DFT results

CaMnO(SeO3) in P-1 by r2SCAN+U → calculated Eg 2.90 eV
BaLaMn2O5 in P4/nmm by r2SCAN+U → volume 13.9 Å^3/atom
Mo3MnFe2NH2 in Fd-3m by r²SCAN → E_f -0.04 eV atom⁻¹
RbBeSb in I4/mmm by r²SCAN → volume 45.0 Å^3/atom
In3NbS6 in Imm2, compare: mixture by BEEF-vdW against the same mixture relaxed again → E(compound) − E(competing-phase mixture) in BEEF-vdW 10 meV atom⁻¹
HfCu23Al8 in Fm-3m by r²SCAN → volume 12.5 Å^3/atom
Pd2MnGa in I4/mmm, double counting: fixed, kelvin: 600 by r2SCAN+DMFT at 600 K with a fixed double counting → magnetic-ion character at the poorer band edge in DMFT, set to 0 if gapless or if a wide band determines the gap 0.00 %
NbAs3O3 in P-1, no spin by r2SCAN+rVV10 → E_f -1.53 eV atom⁻¹